First-principles data

Compound; Space group; Case; Theory; Result
Cu2ZnSnSe3Te; Cm; As substituting for Te, 1 in 4; r²SCAN+rVV10; density of states within about 0.4 eV of the Fermi level 0.267 states/eV per atom
Li3AlGa2O6; C2/m, monoclinic; neutral gallium on the lithium site (site 2 of 2), 36-atom cell, from the pure elements; DFT-r2SCAN; formation energy 6.30 eV
La2PAs; R-3m, rhombohedral; (11-20)-oriented surface, 6.4 Å film; DFT-r2SCAN; density of states within about 0.2 eV of the Fermi level 0.499 states/eV per atom
Ca2PdCuAl4; Amm2, orthorhombic; (010)-oriented surface, 10.4 Å film; vdW-DF2; density of states within about 0.2 eV of the Fermi level 0.533 states/eV per atom